Computed values

At the HSE06 on r²SCAN geometries level, an O atom (bonded to 1 In, 1 Ga and 1 Zn; 2.58 Å from the defect) at interstitial H (charge -1; as H on metal; nearest metals Zn at 1.6 Å, In at 2.1 Å, Ga at 2.3 Å, Ga at 2.9 Å and Ga at 3.0 Å) in amorphous InGaZnO4 (cooled at 270 K/ps) (remark: such values missed their lab check; a learned potential made the glass; usually not the lowest form at this charge) shows a C_Q (e²qQ/h) of ¹⁷O of 6.45 MHz. At the HSE06 level, substitutional carbon on the oxygen site (C_O) in alpha-quartz SiO2 (charge -1, spin 1/2, about C1 symmetry, nucleus: Si with 3 O at 1.65 to 1.66 Å and 1 C at 1.74 Å, 1.74 Å from the atom with the most spin) shows a Voronoi spin population of the atom of 0.042 electrons, a s contribution to the site's PAW-sphere spin magnetisation of -0.005 electrons, an integrated p spin density inside the atomic PAW sphere of 0.003 electrons and a d contribution to the site's PAW-sphere spin magnetisation of 0.015 electrons. At the rev-vdW-DF2 level, RuF3 on the (0001) surface of ruthenium (remark: this method missed its lab check; some starts fell apart, so it may be short-lived) shows a surface binding energy of the adsorbate, Eb (negative if bound) of -4.57 eV and a formation energy with Ru(s), HF(g) and H2(g) as reference states of -0.13 eV.